Q: What does r2SCAN give for Ag at the Σ11 (332)[1-10] STGB in bcc Mo (on a Mo site at a distance of 1.9 Å from the grain boundary plane, 1 solute atom per 0.93 nm² of boundary) (remark: this method missed its lab check)?
A: The dopant or impurity segregation energy, bulk Mo substitutional site as zero (negative if trapped) is -0.72 eV.